Simulation summary

Formula, Case, Functional, Remark, Result
"H_i defect in amorphous Sn-Zn oxide, cation ratio Sn:Zn = 1:1", "N = 155 atoms, sample 6, EF − E_CBM = 0, with respect to ½H2", HSE06 hybrid DFT, a learned potential made the glass; not checked against measurements, "formation energy at the most stable site (charge +1) -1.23 eV; formation energy at the most stable site (charge -1, counting only the hydride at -1) 1.00 eV"
amorphous indium tin zinc oxide (In:Sn:Zn = 4:1:1 in atomic ratio) with interstitial hydrogen, "N = 150 atoms, sample 1, EF − E_CBM = 0, with respect to ½H2", DD-PBE0, a learned potential made the glass; not checked against measurements, "formation energy at the most stable site (charge +1) -1.14 eV; formation energy at the most stable site (charge -1, counting only the hydride at -1) 0.66 eV"
amorphous indium gallium zinc oxide (In:Ga:Zn = 5:1:6 in atomic ratio) with interstitial hydrogen, "N = 162 atoms, sample 3, EF − E_CBM = 0, with respect to ½H2", HSE06 hybrid DFT, a learned potential made the glass; not checked against measurements, "formation energy at the most stable site (charge -1, counting only the hydride at -1) 0.76 eV"